Calculated properties

With LDA, we obtain for MoReS4 (space group P-6m2) an electronic density of states near the Fermi level (within about 0.2 eV) of 0.526 states/eV per atom.
With HSE06@PBE, we obtain for B6N5P (space group R32) (at 2 GPa) a computed direct band gap of 2.747 eV.